Computed values

r2SCAN on HSE06 geometries run on baddeleyite-type HfO2, Ru interstitial defect, charge +3, spin 1/2, about Ci symmetry, nucleus: Ru with 6 O at 1.98 to 2.18 Å and 2 Hf at 2.58 Å, part of the defect and with the most spin (remark: transition-metal guests' couplings missed their lab check; the orbital term is left out, and may be large) finished: isotropic ¹⁰¹Ru hyperfine coupling a = 88.0 MHz, axial ¹⁰¹Ru hyperfine coupling b (A∥ = a + 2b) = 31.5 MHz
ωB97M-V//PBE0-D3(BJ) run on gas-phase reaction Co(CO)2(NO)(OH2) → Co(CO)(NO)(OH2) + CO (remark: this method missed its lab check; the functionals disagree widely; spin-contaminated) finished: bond dissociation enthalpy at 298 K = 97.3 kJ/mol, Gibbs energy of reaction at 298 K and 1 bar = 52 kJ/mol, Gibbs energy of reaction at 500 K and 1 bar = 19 kJ/mol, Gibbs energy of reaction at 700 K and 1 bar = -14 kJ/mol
PBE0-D3(BJ) run on the gas-phase reaction GeH2F2 → GeH2F + F finished: Ge-F distance to the leaving ligand in the reactant = 1.720 Å, total Wiberg-Mayer bond order to the leaving ligand = 0.68, relaxed force constant of the bond that breaks = 458 N/m, Bader charge on the leaving ligand in the reactant = -0.72 e, electronic dissociation energy to unrelaxed fragments = 537 kJ/mol
HSE06 run on self-trapped holes (a peroxide at charge +2) in amorphous In-Zn oxide (In:Zn = 1:2), on atoms within a few Å of an O site at the top of the valence band, originally bonded to Zn at 1.89 Å, Zn at 2.00 Å, In at 2.17 Å, In at 2.51 Å (remark: a learned potential made the glass; not checked against measurements, and a related check on crystals missed; a single hole may be bound too weakly; one site in one model; includes a lasting rearrangement of the glass) finished: transition level below conduction band (+2/+1) = 1.10 eV, transition level above valence band (+2/+1) = 0.91 eV